First-principles data

crystal; space group; system; functional; remark; result
a rearranged form of amorphous InGaZnO4 with OH, after replacing 0.9 OH per nm² by F; -; 1.16 nm² cell; rev-vdW-DF2//r2SCAN+rVV10; one patch of a glass that a learned potential made; ΔE_vac vs. the unmodified surface (referenced to the potential deep in the slab) 0.06 eV
N2 on the Al/Rh-terminated (110) surface of RhAl; -; -; rev-vdW-DF2; -; "nearest surface Rh distance from adsorbate N 1.99 Å; N–N bond length in the adsorbate 1.12 Å"
gas-phase reaction Ca(EtCp)2 → Ca(EtCp) + EtCp; -; -; ωB97M-V//PBE0-D3(BJ); not checked against measurements; "BDE at 298 K 393.7 kJ mol⁻¹; ΔrG (298 K, 1 bar) 336 kJ mol⁻¹; ΔrG (500 K, 1 bar) 294 kJ mol⁻¹; ΔrG (700 K, 1 bar) 251 kJ mol⁻¹"
gas-phase reaction Hf(CH3O)3Cp + SiH(NH2)3 → HfH(CH3O)3 + Si(NH2)3(cyclo[CHCHCHCHCH]); -; "second reactant: a molecular model of a hydride on nitride; surface modeled: silicon nitride"; r2SCAN-D4//ωB97X-D3(BJ); not checked against measurements; ΔH_rxn at 298 K 141.9 kJ mol⁻¹
CoSi; P213; free-standing 0.66 nm thick (100) film, 12 atomic layers, both faces Co/Si-terminated and cut 0.87 Å above the next Co/Si layer, with 5.2 N atoms/nm² adsorbed in an ordered layer on the top face, 300 K, current along the more conductive in-plane <100> axis; DFT (r2SCAN); "not checked against measurements; magnetic here, unlike the bulk, perhaps spuriously; functionals differ widely on its moments"; "ballistic conductance normalised to width 2.25 G₀/nm; conductance per unit cross-section in the ballistic limit 0.265 ×10¹⁵ S/m²; specific ballistic conductance (G/A) divided by its bulk value 4.04; σ/σ_bulk (same constant τ) 5.81; relative contribution of the majority spin channel to the total ballistic conductance 72 %; ballistic conductance normalized to the clean-film value in the same crystallographic direction 0.653"
hydroxylated α-cristobalite SiO2(101) with 4.9 single silanols per nm²; -; reaction O-H* + SiMe3(NEt2) → O-SiMe2(NEt2)* + CH4 (first ligand exchange), 1.63 nm² cell; r2SCAN+rVV10; -; "transition-state Bader charge of the reacting O atom -1.59 e; transition-state Bader charge of the reacting H atom 0.06 e; transition-state Bader charge of the reacting Si atom 2.90 e; transition-state Bader charge of the reacting C atom -0.17 e"
neutral Kr atom interacting with a neutral Sr atom in vacuum; -; lowest electronic state found, positive if the Sr end is positive; scalar-relativistic r2SCAN; -; "electric dipole moment at an internuclear distance of 1.3 Å -0.51 D; electric dipole moment at an internuclear distance of 1.4 Å -0.19 D; electric dipole moment at an internuclear distance of 1.5 Å 0.18 D; electric dipole moment at an internuclear distance of 1.6 Å 0.28 D; electric dipole moment at an internuclear distance of 1.8 Å -0.17 D; electric dipole moment at an internuclear distance of 2 Å -1.08 D"
SiH3* ⟶ SiH2* + H* dissociation on the mixed Ru/Si-terminated (110) facet of RuSi (CsCl type); -; -; r2SCAN+rVV10//rev-vdW-DF2; the same calculation in rev-vdW-DF2 missed its lab check; activation energy from the adsorbed reactant 0.72 eV
ZnMe2 adsorbed on hydroxylated anatase TiO2(001), with 4.7 terminal OH per nm²; -; coverage 0.78 per nm², intact; r2SCAN+rVV10; the real surface's reconstruction is left out; "minimum Zn-O distance between adsorbate Zn and surface O 2.55 Å; largest-magnitude change in Zn-C bond length on adsorption (signed) 0.030 Å"
wurtzite GaN with 8.33% B on the cation sublattice; -; (0001) film at -1% biaxial strain, one quasi-random Ga44B4N48 cell, single domain; DFT-PBEsol; the same calculation in r2SCAN+rVV10 missed its lab check; piezoelectric strain coefficient d33,f of a clamped thin film, normal to the film plane 1.13 pm/V
an isolated pair of neutral C and Kr atoms; -; lowest electronic state found, relative to the separate atoms; scalar-relativistic CCSD(T); not checked against measurements; "interaction energy at a separation of 0.9 Å 72.33 eV; interaction energy at a separation of 1 Å 45.16 eV; interaction energy at a separation of 1.1 Å 28.19 eV; interaction energy at a separation of 1.2 Å 17.70 eV; interaction energy at a separation of 1.3 Å 11.23 eV; interaction energy at a separation of 1.4 Å 7.225 eV"
amorphous Si3N4 film surface with NH2 and NH site densities of 4.3 and 4.3 nm⁻², respectively; -; "reaction N-H* + RuCp2 → N-Ru(C5H5)* + CpH (RuCp2 = bis(cyclopentadienyl)ruthenium) at a full inhibitor layer of butanal (bound by butanal → C4H8O*; 0.9 per nm²), 1.16 nm² cell, gas at 10 Pa"; transition-state theory on r2SCAN+rVV10; "not checked against measurements; its edge-sharing tetrahedra may be unusually reactive; one patch of a glass that a learned potential made; the slab has a lower form; with estimated vibrations"; "activation energy for reaction out of the adsorbed state from the Arrhenius equation at 250 °C 2.44 eV; log₁₀ of the Arrhenius prefactor for the surface reaction starting from the adsorbed state, in s⁻¹, at 250 °C 11.8; common logarithm of the forward reaction rate coefficient (per second, from the adsorbed state) at 250 °C -11.7; log10 of the back-reaction rate constant in s⁻¹ at 250 °C 7.4; −kB d ln k_des/d(1/T) of the gaseous product at 250 °C 1.11 eV; base-10 logarithm of the Arrhenius A factor for release of the gaseous product from the surface, in s⁻¹, at 250 °C 18.4"
interstitial hydrogen in amorphous indium gallium zinc oxide (In:Ga:Zn = 5:1:6); -; 162-atom sample no. 2, Fermi level at the conduction band minimum, against ½H2; DD-PBE0; "a learned potential made the glass; the activation energy is too high, to judge by measurements"; E_form,min + E_mig (long-range), charge +1 0.23 eV
dissociation of adsorbed MoOCl3 into MoCl3* and O* on Si-terminated Mo3Si(110); -; -; rev-vdW-DF2; the barrier may be too low, as DFT didn't follow the whole path; "length of the breaking Mo-O bond in the transition state 2.76 Å; transition-state imaginary-mode wavenumber with immobile slab atoms, sign dropped 154 cm^-1; net charge on the adsorbate at the saddle point (Bader partitioning) -1.85 e; zero-point energy correction to the forward activation energy -0.02 eV"
TiN (100), bare; -; "reaction WCl5 → WCl4* + Cl* at a full inhibitor layer of aniline (bound by aniline → C6H6N* + ½ H2; 4.5 per nm²), less one molecule per cell,, 1.78 nm² cell, gas at 10 Pa"; transition-state theory on r2SCAN+rVV10; "not checked against measurements; from a constrained structure, not a true saddle; with estimated vibrations"; "log10 of the back-reaction rate constant in s⁻¹ at 400 °C 4.0; log10 of the reactive sticking coefficient at 400 °C 0.0"
tetragonal SrTiO3; I4/mcm; Cu on Ti's site, charge -2, spin 1/2, about C1 symmetry, nucleus: Ti with 6 O at 1.86 to 2.06 Å, 3.84 Å from the atom with the most spin, mean of 2 alike; hybrid DFT (HSE06); some of the distortion may be the host's own; "Voronoi atomic spin population ρ 0.012 electrons; l = 0 projected spin population in the atom's PAW sphere 0.002 electrons; p contribution to the site's PAW-sphere spin magnetisation 0.003 electrons; d contribution to the site's PAW-sphere spin magnetisation 0.013 electrons"